| Compound | Symmetry | Case | Method | Result |
|---|---|---|---|---|
| BaAu$_{2}$GaGe | I-4m2 | In incorporated on the Ga sublattice, 20% In-doped | WC | density of states within about 0.4 eV of the Fermi level 0.474 states/eV per atom |
| Au$_{3}$Ag$_{3}$Ga | P6$_{3}$/m | Ge incorporated on the Ga sublattice, 1/4 substitution | PBEsol | density of states within about 0.4 eV of the Fermi level 0.291 states/eV per atom |
| Ge$_{3}$Sb$_{2}$SeTe$_{5}$ | Cm | neutral Ge vacancy (site 1 of 3), supercell size: 33 atoms | vdW-DF-cx | density of states within about 0.4 eV of the Fermi level 0.290 states/eV per atom |
| WSTe | F-43m | Cl substituting for S, 1 in 16 | PBEsol | density of states within about 0.4 eV of the Fermi level 0.624 states/eV per atom |
| Nb$_{4}$ZnAlC$_{2}$ | P-6m2 | Zr incorporated on the Nb sublattice (site 1 of 2), 1/16 substitution | r2SCAN+SOC | density of states within about 0.4 eV of the Fermi level 0.410 states/eV per atom |
| RbO8 | P4/mmm | neutral Rb vacancy, 36-atom cell | HSE06+D3(BJ) | density of states within about 0.4 eV of the Fermi level 0.271 states/eV per atom |
| Sn$_{5}$Ge$_{7}$ | P3 | Mn incorporated on the Sn sublattice (next to 1 Ge and 3 Sn), 1/15 substitution | HSE06 | density of states within about 0.4 eV of the Fermi level 0.134 states/eV per atom; spin polarisation near the Fermi level 5.98 %; net spin moment of the cell 4.142 μB; largest spin moment on one atom 4.312 μB |
| Mn$_{7}$Co | Fm-3m | - | PBEsol | density of states within about 0.4 eV of the Fermi level 1.391 states/eV per atom |